First-principles data

PBEsol run on monoclinic KCrSb2S7 in C2, monoclinic finished: density = 3.063 g/cm3, mean nearest-neighbor separation = 2.447 Å, lattice constant a = 9.386 Å, lattice constant b = 10.11 Å, cell parameter along the c axis = 6.491 Å, angle β between the conventional lattice vectors a and c = 100.1 degrees
PBE+D3(BJ) run on SnSi3C4 in P-43m, Ga substituting for Sn, 1 in 8 (remark: doubtful) finished: total spin moment per cell = 0.998 μB
WC run on theta-TaN in P-6m2, (11-20) surface, 5.9 Å film (remark: doubtful: it includes the strain energy of another functional's geometry) finished: E_surf = 3.5 J/m2
rVV10 run on BiSbSe2Te in R3m, I substituting for Te, 1 in 7 finished: substitutional energy = -0.4 eV